HfO₂:(Si,Ce) in the polar Pca2₁ phase, on 6.25% and 6.25% of cation sites respectively, stress-free, one quasi-random Hf28Si2Ce2O64 cell, uniform polarization reversal through the tetragonal structure by r2SCAN+rVV10 (remark: not checked against measurements; the tetragonal structure is distorted; the reversed state isn't stable) → energy barrier to the tetragonal phase 12.4 meV per formula unit
polar orthorhombic (Pca2_1) ZrO₂, Y on 12.5% of cation sites, Ge on 6.25% of cation sites, compensating O vacancies on 3.12% of O sites, stress-free, one quasi-random Zr26Y4Ge2O62 cell, uniform polarization reversal through the tetragonal structure by HSE06 on r2SCAN+rVV10 geometries (remark: not checked against measurements; the polar phase is strongly distorted; the tetragonal structure is distorted; the reversed state isn't stable) → energy barrier to the tetragonal phase 10.5 meV per formula unit
Y-doped polar orthorhombic HfO₂ (Pca2₁) with Y on 12.5% of cation sites and charge-compensating vacancies on 3.12% of O sites, (111) film at -2% biaxial strain, one quasi-random Hf28Y4O62 cell, uniform polarization reversal through the tetragonal structure by r2SCAN+rVV10 (remark: not checked against measurements; the tetragonal structure is distorted; the reversed state isn't stable) → energy barrier to the tetragonal phase 44.9 meV per formula unit
Al-doped polar orthorhombic ZrO₂ (Pca2₁) with Al on 12.5% of cation sites and charge-compensating vacancies on 3.12% of O sites, (111) film at +2% biaxial strain, one quasi-random Zr28Al4O62 cell, uniform polarization reversal through the tetragonal structure by r2SCAN+rVV10 (remark: not checked against measurements; the polar phase is strongly distorted; the tetragonal structure is distorted; the reversed state isn't stable) → energy barrier to the tetragonal phase 7.4 meV per formula unit
polar orthorhombic (Pca21) ZrO2 with K on 6.25% of the cation sites and compensating vacancies on 4.69% of the O sites, stress-free, one quasi-random Zr30K2O61 cell, uniform polarization reversal through the tetragonal structure by r2SCAN+rVV10 (remark: not checked against measurements; a more distorted form of the stress-free polar phase is lower; the tetragonal structure is distorted; the reversed state isn't stable) → energy barrier to the tetragonal phase 19.5 meV per formula unit